* ordered SrSe0.5S0.5 [R-3m]: r²SCAN net magnetization 0.0 μ_B/atom
* SnGe4O9 [C2]: r²SCAN high-frequency dielectric constant ε_∞ (r2SCAN) 3.73
* CdIn2GeN4 [I-42m]: phonons at Γ and the response to a field (r2SCAN) static dielectric constant used in AMSET 13.2, effective POP energy 65 meV
* Na3NiO3 [P-1]: r²SCAN largest site-resolved magnetic moment 1.80 μ_B, magnetic polarization J 0.00 T, lowest energy among non-FM spin configurations, referenced to FM -3 meV per magnetic atom
* MnVO4 [Imma]: r2SCAN+U largest site-resolved magnetic moment 3.28 μ_B, magnetic polarization J 0.00 T, lowest energy among non-FM spin configurations, referenced to FM -36 meV per magnetic atom
* yttrium orthoscandate [Ibca]: G0W0 with the Bethe-Salpeter equation (from r2SCAN) calculated optical energy gap from BSE on top of G0W0 5.70 eV, G0W0-BSE energy of the first direct exciton 5.72 eV, calculated electron–hole binding energy counted in the optical gap E_opt 0.54 eV; vs experiment: YScO3 (phase not stated): band gap = 5.8 eV (film, co-sputtered on Ge)
* D022 hafnium trialuminide [I4/mmm]: r2SCAN with the coupling to phonons Sommerfeld constant γ from r2SCAN 3.31 mJ/(mol K²)
* K2Zr2O5 [Pnna]: r2SCAN+rVV10 shear modulus G 44 GPa, modulus of elasticity in tension 113 GPa